monoclinic CsKPtC₂ [P2/m] (superlattice, 1/1 stacking) was studied in HSE06@PBE, where its calculated electronic band gap equals 1.4 eV. Within HSE, a sheet of WSeTe (two layers, turned 180°, Te over Se) is found to have a calculated electronic band gap of 1.3 eV. triclinic ScGaAlBP₄ [P1] (superlattice, 2/2 stacking) was studied in r²SCAN, where its conduction-band effective mass equals 0.41 m0. Within LDA (VWN), a freestanding sheet of ordered Zr₀.₅Ti₀.₅Br (parallel bilayer, Br-on-Ti stacking) is found to have a near-Fermi-level density of states (DOS, window half-width ≈ 0.2 eV) of 0.605 states/eV per atom. PtAg2Au2 [P2/c] (2 + 2 superlattice) was studied in EAM (force field), where its compression modulus equals 150 GPa. Within LDA, monoclinic SbAsS₂I₂ [P2₁/m] (superlattice, 2/2 stacking) is found to have a conduction-band effective mass of 0.26 m0. Within GGA-PBE, 4H hexagonal elemental silver (remark: doubtful) is found to have a near-Fermi-level density of states (DOS, window half-width ≈ 0.4 eV) of 0.276 states/eV per atom. tetragonal Ti₂CoCu [P4/nmm] was studied in GGA-PBE, where its formation enthalpy equals -0.1 eV atom⁻¹. Within MACE-MPA-0 (machine-learned potential), CoCu [P-3m1] is found to have a cell volume per atom of 11 Å³ per atom. SnC [P63mc] was studied in GGA-PBEsol (remark: doubtful: it includes the strain energy of another functional's geometry), where its formation enthalpy equals 0.8 eV atom⁻¹. Within HSE, a freestanding sheet of BiSbSeTe₂ (bilayer, parallel stacking, Te over Te) is found to have a calculated electronic band gap of 0.9 eV. monoclinic TiPtSiGe [Pm] (superlattice, 1/1 stacking) was studied in WC, where its near-Fermi-level density of states (DOS, window half-width ≈ 0.4 eV) equals 0.434 states/eV per atom. trigonal HfZrCN [P3m1] was studied in r²SCAN, where its near-Fermi-level density of states (DOS, window half-width ≈ 0.4 eV) equals 0.288 states/eV per atom. Within rev-vdW-DF2, a freestanding sheet of PbSe (lead(II) selenide) (parallel bilayer, Pb-on-Se stacking) is found to have a unit-cell edge length a of 4.032 Å, a mean nearest-neighbour (NN) spacing of 2.814 Å, a separation of the outermost nuclei along the surface normal of 6.902 Å and a centre-to-centre interlayer spacing of 5.322 Å. Within GGA-PBEsol, Zr2SiGeO8 [I-4] is found to have a conduction-band effective mass of 1.59 m0. A freestanding sheet of WTe₂ (tungsten telluride) was studied in LDA, where its electron affinity (EA) equals 3.9 eV. Within vdW-DF-cx, triclinic ordered CoNiSi₀.₅Ge₁.₅ [P1] (superlattice, 2/2 stacking) is found to have a near-Fermi-level density of states (DOS, window half-width ≈ 0.4 eV) of 0.396 states/eV per atom. Within PBE+D3(BJ), monoclinic ZrSnSe₂S₂ [Pm] (superlattice, 3/3 stacking) is found to have an average bond length from S to its 3 closest atoms of 2.592 Å and an average bond length from Se to its 3 closest atoms of 2.710 Å. A sheet of TiSe2 (two layers, turned 180°, Se over Ti) was studied in LDA, where its calculated electronic band gap equals 0.2 eV. zinc-blende aluminium antimonide was studied in RPBE+D3(BJ), where its calculated electronic band gap equals 1.3 eV. Measurements on it find a band gap of 1.58 eV (zincblende, 300 K). SnPb [P4/mmm] (1 + 1 superlattice) was studied in GGA-PBE, where its cell volume per atom equals 30 Å³ per atom. Within GGA-PBE, MoN [P63/mmc] is found to have a unit-cell edge length a of 2.859 Å, a lattice parameter c of 11.40 Å, a density of 9.049 g/cm^3, a mean nearest-neighbour (NN) spacing of 2.165 Å and an average bond length from Mo to its 6 closest atoms of 2.181 Å. In experiments on MoN (hexagonal), the density is 9.18 g/cm³ (theoretical (full) density). A freestanding sheet of BSb (boron antimonide) was studied in LDA, where its ionization potential equals 4.7 eV. trigonal ZnMnSeS [P3m1] (superlattice, 2/2 stacking) was studied in PBE+D2, where its net magnetic moment μ equals 1.2 μB per atom.